[r2SCAN] Ba2ZrTiS6 [R-3m] (remark: has imaginary modes; may be too low, without LO-TO splitting): upper limit of the phonon spectrum = 461 cm-1
[r2SCAN] Rb2Pt(CN)4 [Imma]: upper limit of the phonon spectrum = 2221 cm-1, phonon band center = 473 cm-1, Debye characteristic temperature from the first moment of the phonon spectrum = 907 K, maximum phonon gap = 1638 cm-1, zero-point energy = 87.9 meV atom⁻¹, specific heat at constant volume at 298 K = 0.442 kJ/(kg K)
[r2SCAN] Bi1 La1 O4 [C2/c]: upper limit of the phonon spectrum = 641 cm-1, highest zone-centre LO frequency = 635 cm-1, phonon band center = 300 cm-1, Debye characteristic temperature from the first moment of the phonon spectrum = 576 K, maximum phonon gap = 0 cm-1, zero-point energy = 55.8 meV atom⁻¹
[r2SCAN+rVV10] Ba2 P3 Zn2 [C2/m] (remark: may be too low, without LO-TO splitting): upper limit of the phonon spectrum = 407 cm-1
[r2SCAN] Ir1 K2 Nd2 O7 [R-3c]: upper limit of the phonon spectrum = 705 cm-1, phonon band center = 293 cm-1, Debye characteristic temperature from the first moment of the phonon spectrum = 563 K, maximum phonon gap = 54 cm-1, zero-point energy = 54.6 meV atom⁻¹, specific heat at constant volume at 298 K = 0.366 kJ/(kg K)
[r2SCAN] AgIn5O8 [F-43m] (remark: may be too low, without LO-TO splitting): upper limit of the phonon spectrum = 592 cm-1
[r2SCAN] Er2Ru2O7 [Fd-3m] (remark: may be too low, without LO-TO splitting): upper limit of the phonon spectrum = 729 cm-1
[r2SCAN] Mg2 P4 Si1 Sn1 [I-4]: upper limit of the phonon spectrum = 488 cm-1, highest zone-centre LO frequency = 488 cm-1, phonon band center = 264 cm-1, Debye characteristic temperature from the first moment of the phonon spectrum = 506 K, maximum phonon gap = 56 cm-1, zero-point energy = 49.0 meV atom⁻¹
[r2SCAN+rVV10] As2 Mg1 Sr2 [Cmc21]: upper limit of the phonon spectrum = 308 cm-1, highest zone-centre LO frequency = 308 cm-1, phonon band center = 147 cm-1, Debye characteristic temperature from the first moment of the phonon spectrum = 282 K, maximum phonon gap = 23 cm-1, zero-point energy = 27.3 meV atom⁻¹
[r2SCAN+rVV10] Li1 S6 Ti3 [P-3m1]: upper limit of the phonon spectrum = 433 cm-1, phonon band center = 242 cm-1, Debye characteristic temperature from the first moment of the phonon spectrum = 464 K, maximum phonon gap = 0 cm-1, zero-point energy = 45.0 meV atom⁻¹, specific heat at constant volume at 298 K = 0.643 kJ/(kg K)
[r2SCAN+rVV10] As2 Be1 K2 Rb2 [R-3m]: upper limit of the phonon spectrum = 810 cm-1, highest zone-centre LO frequency = 810 cm-1, phonon band center = 144 cm-1, Debye characteristic temperature from the first moment of the phonon spectrum = 275 K, maximum phonon gap = 467 cm-1, zero-point energy = 26.7 meV atom⁻¹
[r2SCAN] Al5 Au1 S8 [F-43m]: upper limit of the phonon spectrum = 485 cm-1, phonon band center = 263 cm-1, Debye characteristic temperature from the first moment of the phonon spectrum = 504 K, maximum phonon gap = 23 cm-1, zero-point energy = 48.9 meV atom⁻¹, specific heat at constant volume at 298 K = 0.511 kJ/(kg K)
[r2SCAN] half-Heusler MnPtSb: upper limit of the phonon spectrum = 202 cm-1, phonon band center = 138 cm-1, Debye characteristic temperature from the first moment of the phonon spectrum = 264 K, maximum phonon gap = 9 cm-1, zero-point energy = 25.6 meV atom⁻¹, specific heat at constant volume at 298 K = 0.193 kJ/(kg K)
[r2SCAN] ZrNi4P2 [P42/mnm]: upper limit of the phonon spectrum = 411 cm-1, phonon band center = 231 cm-1, Debye characteristic temperature from the first moment of the phonon spectrum = 443 K, maximum phonon gap = 36 cm-1, zero-point energy = 42.9 meV atom⁻¹, specific heat at constant volume at 298 K = 0.401 kJ/(kg K)
[r2SCAN+U] Fe3 O13 P3 Sr1 [P21/m]: upper limit of the phonon spectrum = 1224 cm-1, highest zone-centre LO frequency = 1224 cm-1, phonon band center = 466 cm-1, Debye characteristic temperature from the first moment of the phonon spectrum = 894 K, maximum phonon gap = 252 cm-1, zero-point energy = 86.7 meV atom⁻¹
[r2SCAN+U] Bi2 Ca1 Fe1 O6 [R3] (remark: may be too low, without LO-TO splitting): upper limit of the phonon spectrum = 566 cm-1
[r2SCAN] Fe1 P4 Si4 [P1]: upper limit of the phonon spectrum = 530 cm-1, highest zone-centre LO frequency = 530 cm-1, phonon band center = 334 cm-1, Debye characteristic temperature from the first moment of the phonon spectrum = 641 K, maximum phonon gap = 0 cm-1, zero-point energy = 62.1 meV atom⁻¹
[r2SCAN+U] Br2 Cs2 Mn1 O6 V2 [Cmm2]: upper limit of the phonon spectrum = 1026 cm-1, highest zone-centre LO frequency = 1018 cm-1, phonon band center = 287 cm-1, Debye characteristic temperature from the first moment of the phonon spectrum = 550 K, maximum phonon gap = 132 cm-1, zero-point energy = 53.3 meV atom⁻¹
[r2SCAN] C2 Ga1 Zr3 [P63/mmc]: upper limit of the phonon spectrum = 624 cm-1
[r2SCAN+rVV10] K1 Li1 Te1 [P4/nmm]: upper limit of the phonon spectrum = 348 cm-1, highest zone-centre LO frequency = 348 cm-1, phonon band center = 158 cm-1, Debye characteristic temperature from the first moment of the phonon spectrum = 302 K, maximum phonon gap = 110 cm-1, zero-point energy = 29.3 meV atom⁻¹
[r2SCAN] O4 Ti1 Zn2 [Fd-3m]: upper limit of the phonon spectrum = 793 cm-1, highest zone-centre LO frequency = 783 cm-1, phonon band center = 339 cm-1, Debye characteristic temperature from the first moment of the phonon spectrum = 651 K, maximum phonon gap = 101 cm-1, zero-point energy = 63.1 meV atom⁻¹
[r2SCAN] Mn1 S2 Sc2 Se2 [Cm]: upper limit of the phonon spectrum = 361 cm-1, highest zone-centre LO frequency = 357 cm-1, phonon band center = 185 cm-1, Debye characteristic temperature from the first moment of the phonon spectrum = 356 K, maximum phonon gap = 0 cm-1, zero-point energy = 34.5 meV atom⁻¹
[r2SCAN] NdAlO3 perovskite [R-3c]: upper limit of the phonon spectrum = 774 cm-1, phonon band center = 387 cm-1, Debye characteristic temperature from the first moment of the phonon spectrum = 742 K, maximum phonon gap = 0 cm-1, zero-point energy = 72.0 meV atom⁻¹, specific heat at constant volume at 298 K = 0.418 kJ/(kg K)
[r2SCAN] Ir2 K3 O9 Zr1 [P63/mmc] (remark: may be too low, without LO-TO splitting): upper limit of the phonon spectrum = 861 cm-1
[r2SCAN] C4 Cs1 K1 N6 [C2/c]: upper limit of the phonon spectrum = 2280 cm-1, highest zone-centre LO frequency = 2280 cm-1, phonon band center = 565 cm-1, Debye characteristic temperature from the first moment of the phonon spectrum = 1084 K, maximum phonon gap = 806 cm-1, zero-point energy = 105.1 meV atom⁻¹
[r2SCAN] As4 Si2 Sn1 [P-42m] (remark: may be too low, without LO-TO splitting): upper limit of the phonon spectrum = 421 cm-1
[r2SCAN] Cu2 S1 Se1 Te1 Zr1 [C2/m] (remark: may be too low, without LO-TO splitting): upper limit of the phonon spectrum = 377 cm-1
[r2SCAN] Al1 Cu4 In3 Se8 [P1]: upper limit of the phonon spectrum = 353 cm-1, highest zone-centre LO frequency = 352 cm-1, phonon band center = 148 cm-1, Debye characteristic temperature from the first moment of the phonon spectrum = 284 K, maximum phonon gap = 109 cm-1, zero-point energy = 27.5 meV atom⁻¹
[r2SCAN] Li1 O12 P4 Y1 [C2/c]: upper limit of the phonon spectrum = 1346 cm-1, highest zone-centre LO frequency = 1337 cm-1, phonon band center = 532 cm-1, Debye characteristic temperature from the first moment of the phonon spectrum = 1020 K, maximum phonon gap = 107 cm-1, zero-point energy = 98.9 meV atom⁻¹
[r2SCAN] K3GaO3 [C2/m]: upper limit of the phonon spectrum = 670 cm-1, highest zone-centre LO frequency = 670 cm-1, phonon band center = 245 cm-1, Debye characteristic temperature from the first moment of the phonon spectrum = 471 K, maximum phonon gap = 79 cm-1, zero-point energy = 45.7 meV atom⁻¹
[r2SCAN+rVV10] As1 Se1 Si1 [Pnna]: upper limit of the phonon spectrum = 495 cm-1, phonon band center = 221 cm-1, Debye characteristic temperature from the first moment of the phonon spectrum = 424 K, maximum phonon gap = 113 cm-1, zero-point energy = 41.1 meV atom⁻¹, specific heat at constant volume at 298 K = 0.365 kJ/(kg K)
[r2SCAN] Ta6Co16Si7 G phase: upper limit of the phonon spectrum = 492 cm-1, phonon band center = 246 cm-1, Debye characteristic temperature from the first moment of the phonon spectrum = 472 K, maximum phonon gap = 40 cm-1, zero-point energy = 45.7 meV atom⁻¹, specific heat at constant volume at 298 K = 0.285 kJ/(kg K)